{"compound": "adsorbed CH3 on the Si-terminated (011) facet of IrSi (axes chosen so that b < a < c)", "method": "rev-vdW-DF2", "shortest C–Si bond length between adsorbate and surface [angstrom]": 1.89, "C–H bond distance in the adsorbate [angstrom]": 1.10}
{"compound": "Ru(0001), with a quarter layer of O in hcp hollows (2×2)", "system": "surface O atom (bonded to Ru, and to Al of the adsorbate; 0.8 Å above the adsorbate-free surface's top heavy atom) beside reacted AlH3(NMe3) (split into C3H11AlN (on O and Ru) and H (on Ru)), coverage 0.99 per nm²", "method": "r2SCAN on r2SCAN+rVV10 geometries", "remark": "other products may be lower", "Bader effective charge of oxygen in the ground state [e]": -1.27, "Bader charge on core-ionised O, counting the hole's positive charge [e]": -0.84}
{"compound": "zinc-blende GaAs", "space_group": "F-43m", "system": "Ge on Ga's site, charge +1, no free-carrier scattering, 1e20 defects/cm³", "method": "HSE06 (partly with r2SCAN force constants) + T-matrix and Boltzmann transport", "remark": "the same calculation in r2SCAN missed its lab check on dopants that give free carriers", "LTC at 300 K with the defect modelled solely by its mass difference ΔM [W m⁻¹ K⁻¹]": 46.1}
{"compound": "cubic Y2O3", "system": "V(O) defect, in the q = 0 charge state", "method": "r2SCAN", "remark": "such values missed their lab check, which had only other elements", "initial-state Y 3d ΔBE referenced to the defect-free host (1 atom, distance to defect center 2.3 Å, algebraic minimum over 2 nonequivalent sites at that distance) [eV]": -0.06, "yttrium 3d initial-state chemical shift in binding energy, referenced to the perfect lattice and averaged over the 2 atoms in the higher-valued of 2 distinct sets lying 2.3 Å from the centre of the defect [eV]": 0.06, "Y 3d EB(defective) − EB(pristine) in the initial-state picture for an atom 2.4 Å from the defect centre [eV]": 0.01}
{"compound": "Sc(acac)3 adsorbed on Al/Sc-terminated Al3Sc(111) precovered with 1.5 acac per nm²", "system": "2.03 nm² cell, acac: acetylacetonate", "method": "rev-vdW-DF2", "shortest Sc–Al bond length between adsorbate and surface [angstrom]": 3.08, "shortest C–Sc bond length between adsorbate and surface [angstrom]": 2.43, "shortest O–Al bond length between adsorbate and surface [angstrom]": 1.87, "shortest C–Al bond length between adsorbate and surface [angstrom]": 2.17, "shortest O–Sc bond length between adsorbate and surface [angstrom]": 2.27, "length of the longest C-C bond within the adsorbed species [angstrom]": 1.52}
{"compound": "dissociative ionization of gas-phase SnCl(NH2)3 by electron impact to give Sn(NH2)3⁺ + Cl + 2e⁻", "method": "r2SCAN-D4//ωB97X-D3(BJ)", "remark": "not checked against measurements; a structure keeps a stray imaginary mode", "thermochemical onset at 0 K [eV]": 10.57}
{"compound": "amorphous Ga-Zn-O with Ga:Zn = 1:2", "system": "O atom (neighbours Zn at 1.83 Å (which has 3 O), Zn at 1.87 Å (4 O), Zn at 1.90 Å (3 O); 3.05 Å from the defect) at an O vacancy (charge +1; the missing O was bonded to 1 Ga and 3 Zn; nearest metals Zn at 1.6 Å, Zn at 1.9 Å, Zn at 2.2 Å, Ga at 3.2 Å and Zn at 3.2 Å)", "method": "LAK on r2SCAN geometries", "remark": "not checked against measurements; a learned potential made the glass; this form is never the stable one in HSE06", "¹⁷O isotropic hfcc [MHz]": -72.6, "principal ¹⁷O HFCC (smallest in magnitude) [MHz]": -62.4, "principal ¹⁷O HFCC (middle in magnitude) [MHz]": -62.7, "principal ¹⁷O hyperfine coupling constant of largest magnitude [MHz]": -92.8}
{"compound": "Ir2 on S-deficient monolayer MoS2 (freestanding, one S vacancy per 16 top S sites)", "system": "most stable configuration found, no reaction with the surface", "method": "r2SCAN+rVV10", "remark": "this method missed its lab check", "E/atom above the bulk metal [eV]": 2.54, "average energy per atom needed to remove all atoms of the cluster from the surface to vacuum as free atoms [eV]": 5.03}
{"compound": "aqueous oxidation of the Si-Si bond of SiH3-SiH3 (a cluster model of silicon) by H2O2 with F⁻", "system": "3 extra waters included explicitly, relative to the preassociated etchant at 1 M, multistep oxidation path", "method": "r2SCAN-D4/SMD//B3LYP-D4", "remark": "this method missed its lab check", "Gibbs energy of activation at 25 °C taken as the largest increase from the reactants or any preceding minimum [kJ/mol]": 61.5, "log₁₀(k_TST/s⁻¹) per bond (25 °C, [preassociated etchant] = 1 M)": 2.0}
{"compound": "amorphous MgSiO3 network", "system": "reaction Si-O + H2O → Si-OH + H-O of one molecule with one Si-O bond, for one representative 1.62 Å Si–O bond, attacked Si coordinated by 4 O, leaving O by 2 Si, Si–O–Si angle 122°", "method": "r2SCAN on r2SCAN+rVV10 geometries", "remark": "barely checked against measurements; a learned potential made the glass; other bonds change too; probably about 0.2 eV too low, to judge by coupled cluster on molecules; the search is unsure in glasses with a metal; the highest of 2 saddles; includes the molecule's move from another atom, where it may react more easily; the attacked bond doesn't fully break", "transition-state energy above the molecule's lowest state beside the bond [eV]": 1.71}
{"compound": "rocksalt TiN", "system": "vacancy-assisted diffusion of substitutional phosphorus on nitrogen sites, path: the lowest for long-range travel", "method": "PBEsol", "remark": "a rival form or path lies close; not checked against measurements", "diffusion barrier at -1.5% volume change under isotropic (hydrostatic) strain [eV]": 3.726, "diffusion barrier at +1.5% volume change under isotropic (hydrostatic) strain [eV]": 3.367, "activation energy for migration in the most favorable orientation, (001) biaxial strain of -2% [eV]": 3.751, "activation energy for migration in the most favorable orientation, (001) biaxial strain of +2% [eV]": 2.970, "lowest migration barrier over all orientations with uniaxial stress along [100] giving -1% strain [eV]": 3.530, "lowest migration barrier over all orientations with uniaxial stress along [100] giving +1% strain [eV]": 3.422}
{"compound": "reaction Ni(CH2CHCH2)Cp(g) + 5 Al(CH3)3(g) → NiAl3(s) + 2 AlCp(g) + 13/2 C2H2(g) + 16 H2(g)", "method": "rev-vdW-DF2", "remark": "this method missed its lab check, putting depositions too far uphill", "electronic energy change of the reaction, ΔE [eV]": 21.20, "free energy change of the reaction at 200 °C, 1 bar of each gas [eV]": 8.43, "free energy change of the reaction at 300 °C, 1 bar of each gas [eV]": 6.39, "free energy change of the reaction at 400 °C, 1 bar of each gas [eV]": 4.32}